Calculated properties

| formula | symmetry | system | functional | remark | result |
|---|---|---|---|---|---|
| amorphous Ga2O3 | - | O atom (bonded to 3 Ga; 3.12 Å from the defect) at an O vacancy with one H 2.9 Å away (charge -1; as H on metal; the missing O was bonded to 3 Ga; the metals nearest to the vacant site are Ga at 1.3 Å, Ga at 1.6 Å, Ga at 2.6 Å, Ga at 3.5 Å and Ga at 3.5 Å) | DFT-r2SCAN | such values missed their lab check; a learned potential made the glass; metals trap two of the electrons | NQCC C_Q for ¹⁷O 4.69 MHz; quadrupolar asymmetry parameter ηQ 0.66 |
| a-InGaZnO (In:Ga:Zn = 2:1:2) | - | O atom (bonded to 3 In at 2.07 to 2.12 Å), defect-free, quenched sample 6 | HSE06 on r2SCAN geometries | such values missed their lab check; a learned potential made the glass | NQCC C_Q for ¹⁷O 5.29 MHz |
| Ga_As near the Al2O3/As-terminated GaAs(001) interface | - | 9.4 Å into the GaAs from interface 2, the lower As-terminated (001) face of GaAs against Al2O3, at a site bonded to 4 Ga | DFT-HSE06 | one site in one model; this method missed its lab check | a_iso (69Ga, atom with the most spin, q = +1) -98.8 MHz |
| Ta_Ga-doped α-Ga2O3 (R-3c) at 6.25% Ga-site occupancy (2.6×10^21 cm^-3) | - | periodic array of neutral dopants, at the undoped r2SCAN lattice, no spin-orbit coupling | LAK on r2SCAN geometries | not checked against measurements; dopant states pin the Fermi level, so the carrier count is an estimate | mean energy of the second-lowest minority-spin Ta d level in the conduction band above the valence band edge 7.10 eV; E_bottom of the second-lowest minority-spin Ta d level in the CB measured from the VBM 6.82 eV; E_top − E_VBM of the second-lowest minority-spin Ta d-derived level in the conduction band 7.52 eV; tantalum (Ta) d level filling, second-lowest minority-spin level in the conduction band 0.0 %; percentage of the second-lowest minority-spin Ta d level in the conduction band localized on Ta 54 % |
| amorphous In-Ga-O with In:Ga = 1:5 | - | Ga atom (bonded to 4 O; 3.36 Å from the defect) at an O vacancy (charge +2; the missing O was bonded to 2 Ga; nearest metals Ga at 2.7 Å, Ga at 2.7 Å, Ga at 2.9 Å, Ga at 2.9 Å and Ga at 3.4 Å) | LAK on r2SCAN geometries | such values missed their lab check; a learned potential made the glass; includes a lasting rearrangement of the glass; the sign means little, as η is near 1 | ⁷¹Ga quadrupole coupling constant (C_Q) 16.7 MHz |
| HfO2 in the antipolar Pbca structure, dual-substituted on the cation sublattice with 3.12% La and 3.12% V | - | stress-free, one quasi-random Hf30LaVO64 cell | DFT-r2SCAN | not checked against measurements | E − E_Pca2_1 -8.5 meV per formula unit |
| bare Ge(111)-(2×2) surface with adatoms | - | reaction P(SiH3)3(g) → P(SiH3)2* + SiH3* (dissociative adsorption; P(SiH3)2 goes to the Ge adatom and SiH3 to the Ge rest atom) at an adatom and the nearest rest atom (bare Ge and bare Ge), 1.66 nm² cell | transition-state theory on rev-vdW-DF2//r2SCAN+rVV10 | r2SCAN+rVV10 missed its lab check on barriers | log10 of the rate constant in s⁻¹ from the adsorbed state at 300 °C 9.3; log10 of the rate constant in s⁻¹ from the adsorbed state at 400 °C 9.7; log10 of the rate constant in s⁻¹ from the adsorbed state at 500 °C 10.0 |
| hydroxyl-covered (0001) face of alpha-Al2O3 with 15.3 bridged OH groups/nm² | - | band of the bend of OH bonded to two Al and Ru (the higher in wavenumber of 2 such; one mode per cell) at the reacting site after the step Ru(chd)(CO)3 → Ru(chd)(CO)2* + CO (chd = 1,3-cyclohexadiene), 1.4 nm² cell | r2SCAN+rVV10 | not checked against measurements; the product may have lower forms | out-of-plane IR intensity per cell 35 km/mol |
| the reaction cyclo[CH2CHCHCH2CHCHCHCH]* → cyclo[CH2CHCHCHCHCHCHCH]* + H* on Rh(100) | - | - | rev-vdW-DF2 | - | d(C–H) at the transition state for the bond being cleaved 1.22 Å; TS imaginary mode frequency with a frozen slab (absolute value) 302 cm^-1; Bader charge on the adsorbate in the transition state (net) -0.19 e; ZPE correction to Ea,fwd -0.08 eV |
| aminated (001) surface of monoclinic HfO2 with 3.8 bridging NH2 and 3.8 bridging OH groups per nm² | - | surface Hf atom (bonded to 5 O and N, and to N of the adsorbate; 1.2 Å below the adsorbate-free surface's top heavy atom) beside intact adsorbed N2H4, coverage 0.95 per nm² | r2SCAN on r2SCAN+rVV10 geometries | the surface is metastable, as it has a lower form | ground-state Bader charge of Hf 2.60 e; Hf Bader charge (core-hole state, incl. hole charge) 2.72 e |
| (101) surface of α-cristobalite SiO2 with 4.9 Q³ silanols/nm² | - | band of the rock of CH3 bonded to N (mixed with the antisymmetric deformation of CH3 bonded to N; the highest in wavenumber of 3 such; 3 modes per cell) at the reacting site after the step Mg-O-H* + Hf(NMe2)4 → Mg-O-Hf(NMe2)3* + HNMe2 (earlier: MgCp2 binds at O-H and loses Cp as CpH, then H2O replaces the grafted group's Cp with OH, releasing CpH), 1.6 nm² cell | r2SCAN+rVV10 | such values missed their lab check in r2SCAN+rVV10; the product may have lower forms | intensity-weighted average harmonic wavenumber 1275 cm^-1 |
| a free-standing (11-20) film of 8 cation layers cut from hexagonal (P-3m1) La2O3 | - | indexed on a 3.9 × 3.9 × 6.1 Å cell, with 2 HF taken up on each face per 41 Å² cell | r2SCAN+rVV10 | not checked against measurements | tensile (+) or compressive (−) surface stress along the cell's 6.08 Å axis -0.13 N/m; surface stress perpendicular to the 6.08 Å cell edge (tensile positive) 2.05 N/m; absolute value of the shear surface stress τxy with x parallel to the 6.08 Å lattice vector 0.11 N/m |
| solution-phase reaction HF + Ti(OH)3(OSiF3) → SiF4 + Ti(OH)4 (solvent: water) | - | undissociated molecules at 1 mol/L in pure water, no explicit solvent | ωB97M-V/C-PCM//B3LYP-D4 | checked against only a few measurements | reaction Gibbs energy ΔrG at 25 °C 6.6 kJ/mol |
| ordered Hf0.5Zr0.5O2 | Pc, no. 7 | scandium incorporated on the hafnium sublattice adjacent to interstitial hydrogen, polar orthorhombic phase, Hf and Zr in alternate (001) planes, charge -1, spin 1/2, about C1 symmetry, nucleus: O with 1 H at 1.00 Å, 1 Sc at 2.16 Å, 1 Zr at 2.24 Å and 1 Hf at 2.28 Å, 3.42 Å from the atom with the most spin | r2SCAN on HSE06 geometries | this charge is never the stable one; in a test radical the isotropic part was over 25% off the all-electron value | ¹⁷O Fermi contact term -79.9 MHz; ¹⁷O dipolar hyperfine coupling T (A∥ = a_iso + 2T) -9.77 MHz |
| amorphous SiO2 between TiN(001) electrodes with 1.7 more O per nm² | - | Si atom (bonded to 2 O at 1.66 to 1.75 Å, 1 N at 1.90 Å and 1 Ti at 2.57 Å; 3.4 Å from the defect's centre; 2.0 Å into the amorphous SiO2 from the electrode's outer plane) at F on O's site (2.0 Å into the amorphous SiO2 from the electrode's outer plane) in a stack | r2SCAN ΔSCF | atoms' shifts narrowly missed their lab check; one small model of the interface; the shift's zero is unsure by a few tenths of an eV; the frozen core made Si's shifts 12% too large in test molecules | Si 2p XPS chemical shift from the mean binding energy 3–5.5 Å from the metal electrode in defect-free amorphous SiO2 -2.24 eV |
| clean Mo(110) | - | band of the C-H stretch of CH bonded to two C and O (one mode per cell) at the reacting site after the step AlMe2(OiPr) → AlMe(OiPr)* + Me*, 1.1 nm² cell | DFT-PBEsol | not checked against measurements; the product may have lower forms | out-of-plane IR intensity per cell 18 km/mol |
| the gas-phase protolysis Al(CH3)2Cl + CH3SH → Al(CH3S)(CH3)Cl + CH4 | - | - | PW6B95-D3(BJ)//ωB97X-D3(BJ) | - | ΔH_rxn at 298 K -108.5 kJ/mol |
| rhombohedral AlLaO3 | - | copper incorporated on the aluminum sublattice, net spin 0 μB at charge +2 and 1 μB at charge +1 | HSE06 + one-dimensional multiphonon theory | the spin is unsure; a lower electronic state was found; such values missed their lab check badly, and real capture can be far faster | direct multiphonon hole capture cross-section at 300 K, charge state +1 3.1e-19 cm²; direct multiphonon hole capture cross-section at 150 K, charge state +1 2.3e-20 cm²; direct multiphonon hole capture cross-section at 450 K, charge state +1 1.2e-18 cm²; hole trapping coefficient at 300 K via direct multiphonon emission, trap charge state +1 prior to capture 2.2e-12 cm³/s; apparent activation energy Eσ for hole capture at charge +1, from the cross-section near 300 K 0.10 eV |
| a-Sc2O3 | - | one Kr atom, at one cell's lowest site, centred 2.29 Å from the nearest atom of the undisturbed glass, closest contact Kr to Sc 2.64 Å | r2SCAN on r2SCAN+rVV10 geometries | not checked against measurements; a learned potential made the glass; bonds of the glass change | E_sol (vs. free gas, < 0 if bound) 2.61 eV |
| the reaction Ru(tmm)(CO)3(g) + 13/3 O2(g) → Ru(s) + 4 CO2(g) + 3 CO(g) + 7/3 H2(g) + 2/3 H2O(g) | - | tmm: trimethylenemethane | r2SCAN+rVV10//rev-vdW-DF2 | this method missed its lab check, putting depositions too far uphill | ΔEel for the reaction -14.56 eV; free energy change of the reaction at 200 °C, 1 bar of each gas -17.87 eV; free energy change of the reaction at 300 °C, 1 bar of each gas -18.46 eV; free energy change of the reaction at 400 °C, 1 bar of each gas -19.06 eV |
| bare NiSi(010), in the setting Pnma, whose b is the shortest axis | - | F atom (bonded to Ta, and to Ni of the surface) of intact adsorbed TaF5, coverage 0.89 per nm² | PBEsol ΔSCF on r2SCAN+rVV10 geometries | its lab check passed, but had no case like this; the thin slab distorts; the surface is metastable, as it has a lower form; partly dissociated, with a bond stretched by over 18%; at best metastable, as a reacted form is lower | binding energy of the F 1s photoemission line (zero at the Fermi level, calibrated using one measured line) 685.02 eV |
| Si diffusion along the coincidence interface of Mo(110) with Ta-terminated WC-type TaN(0001) | - | matched at 15:14 surface cells, rotated by 0.4°, TaN strained by 1.4% and -0.7% | RPBE | the same calculation in r2SCAN missed its lab check; an idealized interface | Arrhenius activation energy for diffusion along [-111], including any point-defect formation term 3.93 eV; Arrhenius activation energy for diffusion along [1-12], including any point-defect formation term 3.75 eV |
| CH3 adsorbed on Ru/Si-terminated CsCl-type RuSi(110) precovered with 16.5 Ru per nm² | - | 0.97 nm² cell | rev-vdW-DF2 | this method missed its lab check on clean surfaces; the program warned about an electronic state | Ead (negative = bound) -2.78 eV; change in adsorption energy relative to the clean surface (positive = weaker binding) -0.94 eV |
| the reaction SiH3N(CH3)2* → N(CH3)2* + SiH3* on Si/Ti-terminated Ti5Si3(0001) | - | - | rev-vdW-DF2 | not checked against measurements; the program warned about an electronic state | energy change of the surface reaction, each species adsorbed on its own -0.50 eV |